Computed values

the aqueous oxidation of the Ge-Si bond of GeH2(OH)-SiH3 (a cluster model of SiGe) by H2SO5, 3 further explicit waters, etchant at 1 mol/L, its parts already together, multistep oxidation / ωB97M-V/SMD//B3LYP-D4 (remark: this method missed its lab check; in ωB97M-V/SMD it lies below a neighboring minimum, so is no barrier from that side) / free energy of TS1 with respect to the isolated reactants at 25 °C (Si–O formation with 2 H transfers) 69.8 kJ/mol